Simulation summary

HSE predicts that SrMg$_{2}$NSb (P4/mmm, No. 123) (remark: doubtful: it includes the strain energy of another functional's geometry) has an excess enthalpy over a mechanical mixture of Pm$\bar{3}$m Sr$_{3}$NSb and Pm$\bar{3}$m Mg$_{3}$NSb of 121.6 meV atom⁻¹.